Simulation summary

| crystal | symmetry | case | functional | lowest direct r2SCAN+G0W0 bandgap [eV] | ΔE_g (direct minus fundamental, G0W0 from r²SCAN) [eV] |
|---|---|---|---|---|---|
| triclinic Ra(PF6)2 | P-1 | start: r²SCAN | G0W0 from r²SCAN | 13.11 | 0.00 |